Calculated properties

RbAu3S2 in C2/m, monoclinic was studied in DFT (PBE), where its mean distance from the Rb site to its 9 nearest neighbours equals 3.637 Å.